At the LAK on r2SCAN geometries level, an O atom (neighbours Ga at 1.86 Å (which has 4 O), Zn at 1.99 Å (4 O), Zn at 2.03 Å (4 O), In at 2.34 Å (6 O); 2.31 Å from the defect) at interstitial H (charge 0; as H on metal; nearest metals Zn at 1.7 Å, In at 1.9 Å, Ga at 2.8 Å, Zn at 2.8 Å and In at 2.9 Å) in amorphous InGaZnO4 (remark: a learned potential made the glass; the structure isn't a minimum in HSE06; this form is never the stable one in HSE06) shows an isotropic ¹⁷O hyperfine constant a_iso of -39.3 MHz, a principal value of A(¹⁷O) with the smallest magnitude of -16.0 MHz, an intermediate-magnitude principal value of the ¹⁷O hyperfine tensor of -16.1 MHz and a principal ¹⁷O hyperfine coupling constant of largest magnitude of -85.8 MHz.